When Se₂Br [C2/m] (same cell size and shape as Se₂Cl) is calculated with evGW0@r2SCAN, the computed minimum direct band gap is 1.656 eV.
We ran HSE06 on In2AlPAs2 [P3m1] (at 6 GPa) and found that its computed minimum direct band gap is 1.643 eV and its harmonic average of the effective mass of holes over crystal directions is 0.226 m₀.